trigonal Hg₂MgSeTe₂ [P3m1] / HSE (remark: doubtful: it includes the strain energy of another functional's geometry) / ΔHf -0.59 eV/atom
rhombohedral Y₂Cr₃Al [R3̄m] / optPBE-vdW / ΔHf 0.14 eV/atom
monoclinic In₂TaNbO₈ [P2] / LAK / ΔHf -2.68 eV/atom
orthorhombic Ru₃Co [Immm] / GGA-PBEsol (remark: doubtful: it relaxed to a cell whose proportions differ from the given one's by over 8%) / ΔHf 0.38 eV/atom
monoclinic Y₂Ge₂O₇ [C2/c] / r²SCAN / ΔHf -2.88 eV/atom
Ag3BiSe4 [C2/m] / DFT-LDA (remark: doubtful: it includes the strain energy of another functional's geometry) / ΔHf -0.10 eV/atom
monoclinic Cu₂SO₄ [P2/c] / r²SCAN+D3(BJ) / ΔHf -0.91 eV/atom [lab value: Cu2SO4 (Fddd): formation enthalpy = -748 kJ/mol (298.15 K)]
monoclinic CaMgSc₈Cd₂Zn₄ [P2/m] / GGA-PBEsol / ΔHf -0.17 eV/atom
orthorhombic Zr₂BAs [Cmcm] / PET-OMat-S (machine-learned potential) / ΔHf -0.77 eV/atom
tetragonal Pd₂Ni₂Al [I4/mmm] / SCAN+rVV10 / ΔHf -0.44 eV/atom
tetragonal Ti₄CrFe₃ [P4/mmm] / RPA@r²SCAN (remark: doubtful: it includes the strain energy of another functional's geometry) / ΔHf -0.23 eV/atom
TaAgCu [P4/nmm] / GGA-PBEsol / ΔHf 0.07 eV/atom
trigonal Ti₃MoAl₂ [P3̄m1] / PET-OMat-S (machine-learned potential) / ΔHf -0.36 eV/atom
Sc2Ir3Pb2 [R3m] / MACE-MPA-0 (machine-learned potential) / ΔHf -0.42 eV/atom
cubic TiCo₅ [F4̄3m] / vdW-DF-cx (remark: doubtful: it includes the strain energy of another functional's geometry) / ΔHf -0.12 eV/atom
monoclinic Ir₂Ge₃ [C2/c] / DFT-LDA (remark: doubtful: it includes the strain energy of another functional's geometry) / ΔHf -0.28 eV/atom
trigonal SnSb₂O₆ [P3̄1m] / MACE-MPA-0 (machine-learned potential) / ΔHf -1.57 eV/atom
rhombohedral SbGa₃P₂As₂ [R3m] / r²SCAN-L (remark: doubtful: it includes the strain energy of another functional's geometry) / ΔHf -0.18 eV/atom
rock-salt ZrS [Fm3̄m] / DFT-LDA / ΔHf -1.67 eV/atom
orthorhombic NbPt₂ [Immm] / RPA@r²SCAN / ΔHf -0.76 eV/atom
monoclinic InGaB₂As₄ [Cm] / SCAN / ΔHf -0.02 eV/atom
Fe13Sn3 [Pm-3m] / GGA-PBEsol / ΔHf 0.03 eV/atom
V2Pd3Pt3 [Pmmm] / SevenNet-0 (machine-learned potential) / ΔHf -0.38 eV/atom
orthorhombic WMoAuAl₅ [Pmm2] / HSE / ΔHf -0.31 eV/atom
tetragonal Cr₇Ga [I4/mmm] / BLYP (remark: doubtful: it includes the strain energy of another functional's geometry) / ΔHf 0.10 eV/atom
trigonal Ba₃CaHf₂O₈ [P3̄m1] / MACE-MPA-0 (machine-learned potential) / ΔHf -3.18 eV/atom
RbCuGeF6 [P312] / GGA-PBEsol / ΔHf -2.25 eV/atom
tetragonal Cd₂GeSe₄ [I4̄2m] / vdW-DF-cx (remark: doubtful: it includes the strain energy of another functional's geometry) / ΔHf -0.39 eV/atom
trigonal Zn₃Sb₂ [P3̄m1] / r²SCAN / ΔHf 0.04 eV/atom [lab value: Zn3Sb2 (phase not stated): formation enthalpy = -30.5 kJ/mol (298 K)]
Hf2RuGe2 [P4/mbm] / HSE / ΔHf -0.81 eV/atom
tetragonal Na₂CdSiSe₄ [I4̄2m] / r²SCAN / ΔHf -0.89 eV/atom
Mn2B [I4/mcm] / WC (remark: doubtful: it includes the strain energy of another functional's geometry) / ΔHf -0.47 eV/atom [lab value: formation enthalpy = -91.6 kJ/mol (tetragonal, 298 K)]